First-principles data

At the WC level, Sr2OBr2 in Ibam (remark: doubtful) shows a hole mass (harmonic mean over directions) of 2.056 m_e.
According to r2SCAN meta-GGA, SrNiCl$_{6}$ in R-3m has a hole mass (harmonic mean over directions) of 1.715 m_e.